{"formula": "Mo", "sg": "Im-3m", "case": "interstitial N at the 1/2⟨111⟩ edge dislocation, Burgers vector 1/2⟨111⟩, line along ⟨112⟩, glide plane (110), one defect per 7.7 Å of line", "xc": "PBEsol", "remark": "the same calculation in r2SCAN missed its lab check in other metals", "binding energy to the dislocation (positive if they attract) [eV]": 1.62}
{"formula": "the aqueous cleavage of the Si-O bond of Si(OSiH3)2F-OSiH3 (a cluster model of SiO2) by HF2⁻", "case": "3 further explicit waters, etchant at 1 mol/L, associative path", "xc": "B3LYP-D4/C-PCM", "remark": "this method missed its lab check; B3LYP-D4 and ωB97M-V disagree, so the saddle may be misplaced", "Gibbs energy rise at 25 °C (between the two points that set ωB97M-V's barrier) [kJ/mol]": 75.9}
{"formula": "4H-silicon carbide", "sg": "P6_3mc", "case": "Mg dopant on a Si site, 4H polytype, charge -2, C3v symmetry, local vibrational mode: the 4th highest of 4, mostly of atoms other than the defect's Mg, in a phonon gap", "xc": "r²SCAN", "remark": "its lab check passed, but had no case like this", "isotope shift of the harmonic wavenumber (²⁶Mg in place of ²⁴Mg at the defect's Mg) [cm-1]": -1.7, "isotope shift of the harmonic wavenumber (¹³C in place of ¹²C at a C 2.09 Å from the defect's Mg) [cm-1]": -12.5}
{"formula": "gas-phase Rh(SiH3)(CO)3 fragmentation yielding Rh(SiH3)(CO)2 and CO", "xc": "PBE0-D3(BJ)//ωB97X-D3(BJ)", "remark": "not checked against measurements", "bond dissociation energy at 0 K [eV]": 1.46}
{"formula": "polar orthorhombic (Pca21) Hf0.5Zr0.5O2 with Lu on 6.25% of the cation sites and compensating vacancies on 1.56% of the O sites", "case": "(111) film at +2% biaxial strain, one quasi-random Hf15Zr15Lu2O63 cell, single domain, axis 1 the long one and 3 along the polarization as counted from fluorite", "xc": "r²SCAN", "remark": "not checked against measurements", "piezoelectric constant e33 [C/m²]": -1.23, "piezoelectric constant e31 [C/m²]": -2.63, "piezoelectric constant e32 [C/m²]": -1.88, "piezoelectric constant e15 [C/m²]": -0.41, "piezoelectric constant e24 [C/m²]": 0.69}
{"formula": "InGaZnO4", "sg": "P2/m", "case": "F on O's site, Ga and Zn ordered in rows, charge +1, Cs symmetry", "xc": "HSE06 at r2SCAN's lattice", "bond length F-Zn (at the defect) [Å]": 2.150}
{"formula": "Cu(111) surface reaction AlH(N(CH3)3) → AlH + N(CH3)3 (all species adsorbed)", "xc": "optB88-vdW//rev-vdW-DF2", "remark": "this method puts whole depositions too far uphill", "reaction energy (each species adsorbed separately) [eV]": 0.27}
{"formula": "F_O in a-In2O3", "case": "fourfold oxygen site, In–O bonds of 2.12, 2.15, 2.17 and 2.47 Å before substitution, εF at the CBM, ½F2 and ½O2 as references", "xc": "HISS", "remark": "a learned potential made the glass; not checked against measurements; one site in one model", "formation energy (charge +1) [eV]": -1.29}
{"formula": "C", "sg": "Fd-3m", "case": "interstitial F, charge +1, no free-carrier scattering, 1e20 defects/cm³", "xc": "HSE06 (partly with r2SCAN force constants) + T-matrix and Boltzmann transport", "remark": "the same calculation in r2SCAN missed its lab check on dopants that give free carriers; from a small supercell, whose images affect the defect strongly; rough, as an atom is too loosely held to be harmonic", "lattice thermal conductivity at 300 K (with only the defect's force-constant change, as if it had no mass) [W/(m K)]": 979}
{"formula": "metathesis reaction IrCl(CO)3 + Al(CH3)3 → Ir(CH3)(CO)3 + Al(CH3)2Cl in the gas phase", "xc": "CCSD(T)//ωB97X-D3(BJ)", "remark": "not checked against measurements", "reaction enthalpy at 298 K [kJ/mol]": -57.1}
{"formula": "gas-phase reaction RhCp(CO)(OH2) → RhCp(OH2) + CO", "xc": "ωB97M(2)//PBE0-D3(BJ)", "remark": "not checked against measurements", "bond dissociation enthalpy at 298 K [kJ/mol]": 224.7}
{"formula": "one Rh atom on free-standing monolayer 1H-MoSe2 with O in place of one Se of the upper face", "case": "where it lands from above", "xc": "r2SCAN+rVV10", "remark": "this method missed its lab check", "height above the sheet's mid-plane [Å]": 2.65}
{"formula": "regular O atom near the interface of HfO2/SiO2 on Si(001)", "case": "1.3 Å into the amorphous SiO2 from interface 1, the upper (001) face of Si against SiO2, total charge +1, reaction: H in a bond of the channel → H on the interface's O", "xc": "HISS + transition-state theory with a kT/h prefactor", "remark": "one path at one site in one model; not checked against measurements", "log10 of the zero-point-corrected reverse rate per second (at 125 °C)": -5.0, "log10 of the zero-point-corrected reverse rate per second (at 400 °C)": 2.6}
{"formula": "gas-phase dissociative ionization e⁻ + LaCp2 → LaCp⁺ + Cp + 2 e⁻", "xc": "B2GP-PLYP-D3(BJ)//ωB97X-D3(BJ)", "remark": "not checked against measurements", "thermochemical threshold energy at 0 K [eV]": 9.26}
{"formula": "single K atom on suspended graphene with a hexavacancy (one C6 ring missing) whose 6 rim atoms are each saturated with one H", "case": "at its adsorption site", "xc": "r2SCAN+rVV10", "Bader charge of K [e]": 0.90, "Hirshfeld moment of K [μB]": 0.00, "net spin moment [μB]": 0, "shortest K-C distance [Å]": 2.92}
{"formula": "am-SiO2 with a surface OH concentration of 4.1 per nm²", "case": "Si atom (in a molecule with no bond to the surface; bonded to 3 O and C) of intact adsorbed (3-aminopropyl)triethoxysilane, 0.69 nm⁻² coverage", "xc": "HSE06 ΔSCF on r2SCAN+rVV10 geometries", "remark": "its lab check passed, but had no case like this; one small patch, and a learned potential made the glass; the surface is metastable, as it has a lower form", "core-level Si 2p3/2 binding energy (from the vacuum level of the adsorbate-free surface, calibrated to one measured line) [eV]": 107.65, "core-level Si 2p3/2 binding-energy shift (relative to the substrate's own line) [eV]": -1.26}
{"formula": "RhAl (rhodium aluminide)", "sg": "Pm-3m", "case": "vacancies created by randomly removing Al atoms, concentration 24% on the aluminum sublattice, 11.8 per 100 sites overall", "xc": "PBEsol", "root-mean-square displacement of the atoms from their lattice sites [Å]": 0.09, "largest principal strain against the perfect crystal at equal volume (in any cell, uncertain by up to 2 points) [%]": 0.4}
{"formula": "am-Al2O3 with a surface OH concentration of 7.2 per nm²", "case": "Al atom (bonded to 2 C and Cl, and to O of the surface) of intact adsorbed AlMe2Cl, 0.90 nm⁻² coverage", "xc": "r2SCAN+rVV10", "remark": "one small patch, and a learned potential made the glass; the surface is metastable, as it has a lower form; a bond of the surface opens", "shortest bond length Al-C [Å]": 1.95, "longest bond length Al-C [Å]": 1.96, "bond length Al-Cl [Å]": 2.24, "bond length Al-O (to the surface) [Å]": 1.84, "height above the adsorbate-free surface's top heavy atom [Å]": 1.0}
{"formula": "4H-SiC(000-1):H surface", "case": "neutral P atom on C's site, 0.98 nm² supercell", "xc": "r2SCAN+rVV10", "remark": "its k-points omit Γ, so the gap may be too wide", "highest occupied level of the slab (with P in the top atomic layer, relative to vacuum) [eV]": -3.17, "lowest unoccupied level of the slab (with P in the top atomic layer, relative to vacuum) [eV]": -1.87, "highest occupied level of the slab (with P in the top atomic layer, without that site's H, relative to vacuum) [eV]": -4.48, "lowest unoccupied level of the slab (with P in the top atomic layer, without that site's H, relative to vacuum) [eV]": -1.37}
{"formula": "2H-WSe2", "sg": "P63/mmc", "case": "vacancy of Se next to interstitial H, 2H polytype, at the measured lattice, charge +1, C3v symmetry, local vibrational mode: the highest of 2", "xc": "HSE06", "harmonic wavenumber [cm-1]": 1048}
{"formula": "ZnO (zinc oxide)", "sg": "P6_3mc", "case": "glide on (10-10) with slip vector 1/3[-12-10], interlayer distance across the slip plane: 1.87 Å", "xc": "LDA on r2SCAN geometries", "remark": "not checked against measurements", "unstable stacking fault energy (relaxed only along the normal) [mJ/m²]": 1162}
{"formula": "zinc-blende InP", "sg": "F-43m", "case": "interstitial P, charge +2, spin 1/2, about C3v symmetry, nucleus: P with 4 In at 2.56 to 2.57 Å, 3.19 Å from the atom with the most spin", "xc": "DD-PBE0 on HSE06 geometries", "remark": "this charge is never the stable one; the isotropic part lacks core polarization", "isotropic ³¹P hyperfine coupling a [MHz]": 76.1, "axial ³¹P hyperfine coupling b (A∥ = a + 2b) [MHz]": 3.43}
{"formula": "free-standing HfO2 slab (parent phase: cubic Fm-3m, orientation: (100), cation layers: 4)", "case": "no adsorbates", "xc": "r2SCAN+rVV10", "remark": "not checked against measurements", "energy of the crystal that it was cut from relative to the bulk monoclinic (P21/c) phase [meV per cation]": 203.1}
{"formula": "gas-phase reaction MoO2HCl → MoO2 + HCl", "xc": "ωB97M-V//PBE0-D3(BJ)", "remark": "not checked against measurements", "reaction enthalpy at 298 K [kJ/mol]": 300.0, "Gibbs energy of reaction at 298 K and 1 bar [kJ/mol]": 256, "Gibbs energy of reaction at 500 K and 1 bar [kJ/mol]": 226, "Gibbs energy of reaction at 700 K and 1 bar [kJ/mol]": 197}
{"formula": "WC-type tantalum nitride", "case": "Ta-vacancy-assisted migration of Ta-site Zn, path: the lowest for long-range travel within one plane", "xc": "PBEsol", "remark": "a rival form or path lies close; a doubtful electronic state; not checked against measurements", "migration barrier at a hydrostatic volume change of -1.5% [eV]": 3.150, "migration barrier at a hydrostatic volume change of +1.5% [eV]": 2.950, "migration barrier at -2% biaxial strain in the (001) plane [eV]": 3.324, "migration barrier at +2% biaxial strain in the (001) plane [eV]": 2.655, "migration barrier at -1% strain under uniaxial stress along [100] in the most favourable orientation [eV]": 3.042, "migration barrier at +1% strain under uniaxial stress along [100] in the most favourable orientation [eV]": 2.961}
{"formula": "Si3N4 on the polar faces of Al0.25Ga0.75N", "case": "N atom (bonded to 1 H at 1.02 Å, 2 Si at 1.82 Å and 1 Ga at 2.01 Å; bonded to the added H; 1.2 Å into the amorphous Si3N4 from the interface at the metal face (0001) of Al0.25Ga0.75N) at interstitial H (charge +1; 1.5 Å into the amorphous Si3N4 from the interface at the metal face (0001) of Al0.25Ga0.75N) in a stack", "xc": "HSE06 ΔSCF", "remark": "atoms' shifts narrowly missed their lab check; one small model of the interface", "core-level N 1s binding-energy shift (relative to the same atom without the defect) [eV]": 2.82}
{"formula": "CsCl-type LaMg", "case": "r2SCAN lattice parameters and atomic positions", "xc": "r2SCAN with spin–orbit coupling + Boltzmann transport with a constant relaxation time", "remark": "the same calculation in r2SCAN missed its lab check on Hall coefficients for a constant mean free path", "ordinary weak-field Hall coefficient at 295 K (negative if electron-like) [×10⁻¹⁰ m³/C]": -1.84}
{"formula": "amorphous Ga-Zn-O with Ga:Zn = 1:2", "case": "O vacancy (charge +1; the missing O was bonded to 1 Ga and 2 Zn; nearest metals Ga at 1.8 Å, Zn at 2.1 Å, Zn at 2.3 Å, Zn at 3.2 Å and Ga at 3.4 Å)", "xc": "r²SCAN", "remark": "not checked against measurements; a learned potential made the glass; it may ionize in a larger cell; this form is never the stable one in HSE06", "standard deviation of the whole ESR pattern from In, Ga and H hyperfine splittings [mT]": 61.1, "standard deviation of the whole ESR pattern from In, Ga and H hyperfine splittings (without the nucleus that adds most) [mT]": 4.9, "participation ratio of the spin (as a share of a cell of about 160 atoms)": 0.064}
{"formula": "adsorbate-free β-Ga2O3(010)", "case": "top Ga atom (originally bonded to 3 O) carrying 3 Cl and 1 py (the surface has 3 H on its O atoms; py = pyridine), 1.37 nm² surface cell", "xc": "r2SCAN+rVV10", "remark": "a state may be metastable; the surface is metastable, as it has a lower form", "Bader charge of the Ga atom [e]": 1.87, "total Bader charge of the ligands [e]": -1.75, "outward displacement of the Ga atom [Å]": 1.89, "length of the Ga atom's shortest bond to the surface [Å]": 1.82, "number of the Ga atom's remaining bonds to the surface": 2}
{"formula": "amorphous SiOₓ with x = 1.5 (modelled as Si44O66)", "case": "reaction Si-O + H2O → Si-OH + H-O of one molecule with one Si-O bond, at one 1.64 Å bond picked as typical, with the attacked Si bonded to 4 O, and the leaving O to 2 Si at an angle of 124° to the bond", "xc": "r2SCAN on r2SCAN+rVV10 geometries", "remark": "barely checked against measurements; the glass is a bond-switching model; probably about 0.2 eV too low, to judge by coupled cluster on molecules; the highest of 2 saddles; a higher saddle may lie on the way", "transition-state energy (relative to the free gas and the empty glass) [eV]": 1.65, "activation barrier (from the molecule's lowest state beside the bond) [eV]": 2.11}
{"formula": "the reaction SiClOH* → OH* + SiCl* on Ru/Si-terminated CsCl-type RuSi(110)", "xc": "RPBE//rev-vdW-DF2", "activation barrier from the adsorbed reactant [eV]": 1.24}
{"formula": "SiClCH2CHCH2* → CH2CHCH2* + SiCl* reaction on silicon-terminated MnP-type RhSi(011) (axes b < a < c)", "xc": "rev-vdW-DF2", "remark": "not checked against measurements", "reaction energy (each species adsorbed separately) [eV]": 0.26}